Simulation summary

r²SCAN run on InGeTe2 [R-3m] finished: heat of formation = -0.18 eV/atom
MS1 run on Cu5Au3 [Cmmm] finished: heat of formation = -0.08 eV/atom
PBEsol run on Fe3GaSn2 [P6/mmm] finished: heat of formation = -0.11 eV/atom
PET-OMAD-S (machine-learned potential) run on InZr2 [P63/mmc] finished: heat of formation = -0.31 eV/atom
PBEsol run on Ga2SSeTe [Cm] finished: heat of formation = -0.47 eV/atom
r²SCAN+D3(BJ)-ATM run on GaAl7Ca2O14 [P1] (remark: doubtful: it includes the strain energy of another functional's geometry) finished: heat of formation = -3.21 eV/atom
HSE06 run on PbTiAlSnO6 [Pm] (remark: doubtful: it includes the strain energy of another functional's geometry) finished: heat of formation = -2.17 eV/atom
PBEsol run on Ti2MoNi [P4/mmm] finished: heat of formation = -0.29 eV/atom
rVV10 run on HgCaAsCl [R-3m] finished: heat of formation = -1.17 eV/atom
PBEsol run on InCu5 [P-62m] finished: heat of formation = 0.02 eV/atom
HSE06 run on SnNiRhHf [F-43m] finished: heat of formation = -0.75 eV/atom
r²SCAN+D3(BJ) run on CSbO3 [R-3m] finished: heat of formation = -1.21 eV/atom
mBEEF run on RuScSr2O6 [Fm-3m] (remark: not the ground state) finished: heat of formation = -2.75 eV/atom
PET-OMat-S (machine-learned potential) run on BeZnGe2As4 [I-4] finished: heat of formation = -0.16 eV/atom
HSE06 run on Cd5Ba [P6/mmm] finished: heat of formation = -0.27 eV/atom
SevenNet-0+D3(BJ) (machine-learned potential) run on WBaS4 [I41/a] finished: heat of formation = -1.19 eV/atom
PBEsol run on SrB2ZrS3O3 [P1] finished: heat of formation = -2.02 eV/atom
HSE06 run on Si5C4Ge [I-4] finished: heat of formation = 0.02 eV/atom
r²SCAN run on Be3Hg2MgS6 [Cm] finished: heat of formation = -0.91 eV/atom
BLYP run on TlAgSSe [I212121] finished: heat of formation = -0.23 eV/atom
LDA run on MgGeAs2 [I-42d] (remark: doubtful: it includes the strain energy of another functional's geometry) finished: heat of formation = -0.24 eV/atom
HSE06+D3(BJ) run on Zr3TiP2Se4 [Pm] finished: heat of formation = -1.50 eV/atom
SCAN+rVV10 run on PtSrH2 [R-3m] finished: heat of formation = -0.69 eV/atom
vdW-DF3-opt2 run on Si5Sn [I-4m2] finished: heat of formation = 0.10 eV/atom